First-principles data

When V2MoCr [Fm-3m] (+0.75% uniaxial strain along [110]) is calculated with DFT (r2SCAN), the DOS near E_F (about ±0.2 eV) is 0.843 states/eV per atom and the average band velocity magnitude at E_F is 5.078 10⁵ m/s.